Computed values

- (110)-oriented TiO₂/HfO₂ superlattice in the rutile structure, 2 and 1 cation planes in turn, stress-free, space group P-1: r2SCAN+rVV10 (remark: not checked against measurements; the rutile cell can't hold a distortion that may lower it) share of O in the valence band edge 0.99, share of Ti in the conduction band edge 0.92, share of O in the conduction band edge 0.05
- rutile TiO₂ with 2 Al_Ti and 1 V_O per 8-f.u. cell, lowest arrangement found, (110) film strained 50% of the way to the lattice of IrO2, space group Cm: r2SCAN+rVV10 (remark: not checked against measurements) share of O in the valence band edge 0.98, share of Ti in the conduction band edge 0.91, share of O in the conduction band edge 0.09
- rutile cell of 8 TiO₂ formula units in which germanium replaces 1 of the titanium atoms, (101) film clamped to the lattice of RuO2, space group P-1: r2SCAN+rVV10 (remark: not checked against measurements) share of O in the valence band edge 0.98, share of Ti in the conduction band edge 0.92, share of O in the conduction band edge 0.06
- rutile TiO2 with 1 Y for Ti and 1 Sb for Ti in 8 formula units, lowest arrangement found, stress-free, space group C2/m: r2SCAN+rVV10 (remark: not checked against measurements) share of O in the valence band edge 0.99, share of Ti in the conduction band edge 0.74, share of O in the conduction band edge 0.16, share of Sb in the conduction band edge 0.09